Compound  Space group  System  Method  Remark  Result
TiAl2  I41/amd  Mg substituting for Ti, 25% Mg  LDA  -  DOS within ~0.4 eV of EF 0.444 states/eV per atom
TaNb3Pt5  Imm2, #44  -  vdW-DF-cx  -  DOS within ~0.4 eV of EF 0.915 states/eV per atom
Sc4AsSb3  Cmmm, #65  -  OFR2  -  DOS within ~0.4 eV of EF 0.180 states/eV per atom
La6Sn2Te3S  P-1, #2  neutral hydrogen in an interstitial position (H_i), 36-atom host supercell  r²SCAN+rVV10  -  DOS within ~0.4 eV of EF 0.368 states/eV per atom
BaPd3Ga4  P4/mmm, #123  -  r²SCAN+SOC  -  DOS within ~0.4 eV of EF 0.418 states/eV per atom
B2 nickel monoaluminide  Pm-3m, #221  bismuth substitutional on nickel (Bi_Ni), site fraction 1/16  HSE06  -  DOS within ~0.4 eV of EF 0.260 states/eV per atom
Zr6PtPd  Pm-3, #200  titanium substitutional on zirconium (Ti_Zr), site fraction 1/24  OFR2  -  DOS within ~0.4 eV of EF 1.133 states/eV per atom
Ba2Ti2O5  P4/mmm  neutral He interstitial, 36-atom cell  r²SCAN  -  DOS within ~0.4 eV of EF 0.362 states/eV per atom
La7Pt2Te2  Imm2  Zr substituting for La (3-fold site), 1 in 21  r²SCAN+SOC  -  DOS within ~0.4 eV of EF 0.990 states/eV per atom
Sc6SnGeS4  C2/m  -  GGA-PBEsol  -  DOS within ~0.4 eV of EF 0.568 states/eV per atom; energy relative to the composition-weighted average of Sc3GeS2 and Sc3SnS2 in their P-3m1 forms 28.93 meV/atom
NbVMo8Si6  C2, #5  neutral niobium-on-molybdenum antisite defect (Nb_Mo), 32-atom host supercell  optB86b-vdW  -  DOS within ~0.4 eV of EF 0.629 states/eV per atom
Mg2HgHf3Ti3Ag3  Cmm2  -  rev-vdW-DF2  -  DOS within ~0.4 eV of EF 0.678 states/eV per atom
In2Se  P-3m1  Pb substituting for In, 1 in 18  GGA-PBEsol  -  DOS within ~0.4 eV of EF 0.344 states/eV per atom
Zr6FeAs2  P31m, #157  gallium substitutional on arsenic (Ga_As), site fraction 1/6  mBEEF  -  DOS within ~0.4 eV of EF 0.960 states/eV per atom
B2 CoAl  Pm-3m  Li substituting for Co, 1 in 16  LDA  -  DOS within ~0.4 eV of EF 0.455 states/eV per atom
Ba2SrZn2Ga2  R-3m  neutral Ba-on-Sr antisite, 28-atom cell  r²SCAN+rVV10  -  DOS within ~0.4 eV of EF 0.806 states/eV per atom
YAlSi2  P-3m1, #164  -  GGA-PBEsol  -  DOS within ~0.4 eV of EF 0.306 states/eV per atom
TaNbSi2P2  P4mm, #99  -  BLYP  -  DOS within ~0.4 eV of EF 0.230 states/eV per atom
V6Al2C  Immm, #71  neutral vacancy on the vanadium sublattice (v_V) (14-fold site), 36-atom host supercell  SG4  -  DOS within ~0.4 eV of EF 0.833 states/eV per atom
Zr6BI12  R-3, #148  lead substitutional on zirconium (Pb_Zr), site fraction 1/12  GGA-PBEsol  doubtful: the average over energy may be far from the value at the Fermi level itself, and can even change the other way  DOS within ~0.4 eV of EF 0.141 states/eV per atom
Y4AsSe3  Pm-3m, #221  lutetium substitutional on yttrium (Lu_Y) (next to 2 As and 4 Se), site fraction 1/16  GGA-PBEsol  -  DOS within ~0.4 eV of EF 0.432 states/eV per atom
SrIn6Ga2  P4/mmm, #123  lead substitutional on gallium (Pb_Ga), site fraction 1/8  GGA-PBEsol  doubtful  DOS within ~0.4 eV of EF 0.419 states/eV per atom
Ba3CaAu  R-3m, #166  hafnium substitutional on calcium (Hf_Ca), site fraction 1/7  HSE06  -  DOS within ~0.4 eV of EF 1.175 states/eV per atom
TaNb2Mo8  C2/m  -  r²SCAN+rVV10  -  DOS within ~0.4 eV of EF 0.502 states/eV per atom